trigonal copper indium aluminum oxide Cu2InAlO4 (P-3m1, No. 164); GW (G0W0@PBE); theoretical direct band gap 2.371 eV